DFT results

At the r2SCAN+U level, cubic Mg6CoO8 (Fm-3m) shows a Mg phonon band center of 347 cm⁻¹, a Co phonon band center of 362 cm⁻¹ and an O phonon band center of 467 cm⁻¹.